Simulation summary

Calculations on AgCu2Se2 [C2/c] with r²SCAN yield a volume of 19.5 Å³/atom.